Computed values

the study of a molecule's splitting in DFT (r2SCAN, on a path from the gas that only a learned potential relaxed) run on Zr₃Mg (Pm3̄m), (100) facet (remark: on the Zr side of (100)) finished: r2SCAN E_act for surface dissociation of H₂ (gas-phase initial state) = 0 eV
the study of a molecule's splitting in DFT (r2SCAN, on a path from the gas that only a learned potential relaxed) run on Ba2La2O5 (Pbam), (100) surface (remark: on (100)) finished: r2SCAN E_act for surface dissociation of H₂ (gas-phase initial state) = 0 eV
r²SCAN run on SnHfO₄ (P2/c), (010) facet (remark: on (010), nearest to O and Sn) finished: r2SCAN E_act for surface dissociation of H₂ (gas-phase initial state) = 0.457 eV, r²SCAN barrier height ΔE‡ for dissociating adsorbed H₂ = 0.56 eV, transition-state (TS) energy for H₂ splitting at the r2SCAN level = 0.46 eV, final-state energy for H₂ dissociation onto adjacent sites (r2SCAN) = -0.18 eV
r²SCAN run on InAuNi (Imma), (011) facet (remark: on (011), nearest to Ni) finished: r2SCAN E_act for surface dissociation of H₂ (gas-phase initial state) = 0.04 eV
r²SCAN run on Cu2HgSnTe2Se2 (C2), (101) surface (remark: on (101), next to Se and Sn) finished: r2SCAN E_act for surface dissociation of H₂ (gas-phase initial state) = 0.955 eV, transition-state (TS) energy for H₂ splitting at the r2SCAN level = 0.96 eV, final-state energy for H₂ dissociation onto adjacent sites (r2SCAN) = 0.12 eV
r²SCAN run on HgAg₂GeSe₂S₂ (C2), (100) facet (remark: on (100), next to Ag and S) finished: r2SCAN E_act for surface dissociation of H₂ (gas-phase initial state) = 1.425 eV, final-state energy for H₂ dissociation onto adjacent sites (r2SCAN) = 1.30 eV, transition-state (TS) energy for H₂ splitting at the r2SCAN level = 1.43 eV
r²SCAN run on Al₂GeTe (I4̄2d), (110) facet (remark: on (110), nearest to Al and Ge) finished: r2SCAN E_act for surface dissociation of H₂ (gas-phase initial state) = 0.666 eV, transition-state (TS) energy for H₂ splitting at the r2SCAN level = 0.67 eV
r²SCAN run on Sc3As2 (Pnma), (013) surface (remark: on (013), with the saddle 0.07 eV below the gas) finished: r2SCAN E_act for surface dissociation of H₂ (gas-phase initial state) = 0 eV
r²SCAN run on IrMgO₄ (P2/c), (110) facet (remark: on (110), nearest to O) finished: r2SCAN E_act for surface dissociation of H₂ (gas-phase initial state) = 0.515 eV, r²SCAN barrier height ΔE‡ for dissociating adsorbed H₂ = 0.72 eV, transition-state (TS) energy for H₂ splitting at the r2SCAN level = 0.52 eV
r²SCAN run on CdHg₅Sm₃ (P6₃/mcm), (101̄0) facet (remark: on the SmHgCd side of (10−10), nearest to Hg and Sm) finished: r2SCAN E_act for surface dissociation of H₂ (gas-phase initial state) = 0.019 eV
the study of a molecule's splitting in DFT (r2SCAN, on a path from the gas that only a learned potential relaxed) run on Ti6Ga2O (Fm-3m), (111) surface (remark: on (111)) finished: r2SCAN E_act for surface dissociation of H₂ (gas-phase initial state) = 0 eV
r²SCAN run on GeTeCl₂ (Pnna), (001) facet (remark: on (001), nearest to Cl and Ge) finished: r2SCAN E_act for surface dissociation of H₂ (gas-phase initial state) = 2.078 eV, transition-state (TS) energy for H₂ splitting at the r2SCAN level = 2.08 eV
r²SCAN run on Ba2Sn3Sb6 (Pnma), (001) surface (remark: on (001), nearest to Sb and Sn) finished: r2SCAN E_act for surface dissociation of H₂ (gas-phase initial state) = 0.946 eV, transition-state (TS) energy for H₂ splitting at the r2SCAN level = 0.95 eV
r²SCAN run on CrB-type YGe, (111) facet (remark: on (111), next to Ge and Y) finished: r2SCAN E_act for surface dissociation of H₂ (gas-phase initial state) = 0.217 eV, r²SCAN barrier height ΔE‡ for dissociating adsorbed H₂ = 0.44 eV, transition-state (TS) energy for H₂ splitting at the r2SCAN level = 0.22 eV, final-state energy for H₂ dissociation onto adjacent sites (r2SCAN) = -0.26 eV
r²SCAN run on Sc₄SiN₃ (P6₃/mmc), (101̄0) facet (remark: on (10−10), with the saddle 0.01 eV below the gas) finished: r2SCAN E_act for surface dissociation of H₂ (gas-phase initial state) = 0 eV
the study of a molecule's splitting in DFT (r2SCAN, on a path from the gas that only a learned potential relaxed) run on Sn₃Zr₅C (P6₃/mcm), (101̄0) facet (remark: on (10−10)) finished: r2SCAN E_act for surface dissociation of H₂ (gas-phase initial state) = 0 eV